Sn5GaMg4 (110) (#123), 4.7 Å thick by HSE06 => workfunction 4.24 eV
RhSrF6 (11-20) (#166), 3.6 Å thick by HISS => maximum local spin moment 0.723 Bohr magnetons
ZnCaSrAs2 (110) (#36), 8.2 Å thick by LDA (remark: doubtful: it includes the strain energy of another functional's geometry) => surface energy per unit area 1.04 J m⁻²
Ni7Ti6 (10-11) (#166), 12.1 Å thick by r²SCAN+rVV10 => surface energy per unit area 2.85 J m⁻²
Ta6Mo5Co (Immm) by PBEsol => near-Fermi-level density of states (DOS, window half-width ≈ 0.4 eV) 0.623 states/eV per atom
MgPtPd4 (Cmmm), (100) surface, 3.9 Å film by mBEEF => near-Fermi-level density of states (DOS, window half-width ≈ 0.2 eV) 1.182 states/eV per atom
ZrBi2SrO6 (#146) by r²SCAN => enthalpy of formation -2.39 eV/atom
Ga3Cu4ScO8 (#10), cadmium atom occupying a gallium lattice site (CdGa) (site 3 of 3), 1 out of 6 by r²SCAN+D3(BJ)-ATM => net spin magnetic moment per cell 1 Bohr magnetons, maximum local spin moment 0.123 Bohr magnetons
NbLa3O7 (#63) by HSE06+BSE (remark: doubtful) => exciton binding energy (lowest direct state) 0.709 eV, EX (lowest bright state) 4.104 eV, BSE refractive index at 589 nm 2.249
MgSnP2O8 (C2/m), As substituting for P, 1 in 6 by HSE12s => calculated largest gap near EF 5.214 eV, calculated highest occupied to lowest unoccupied eigenvalue gap 5.214 eV
MnLiCsTe2 (#119), neutral manganese interstitial (Mn_i), calculated in a cell of 45 atoms by PBEsol (remark: not the ground state) => net spin magnetic moment per cell 48 Bohr magnetons, maximum local spin moment 4.322 Bohr magnetons
HgPd (001) (#198), 13.0 Å thick by HSEsol+SOC (remark: doubtful: it includes the strain energy of another functional's geometry) => surface energy per unit area 0.91 J m⁻²
Mo2TiZrW4S16 (#38) by HSE06 => calculated band-gap energy 0.00 eV
ZnLa2BaS5 (#140), strontium atom occupying a lanthanum lattice site (SrLa), 1 out of 8 by r²SCAN => ΔE_sub 2.25 eV
ZnIrLa (#189) by LAK => near-Fermi-level density of states (DOS, window half-width ≈ 0.4 eV) 0.467 states/eV per atom
TiNbFe4 (P-3m1), (10-10) surface, 8.1 Å film by SevenNet-0 (machine-learned potential) => surface energy per unit area 2.00 J m⁻²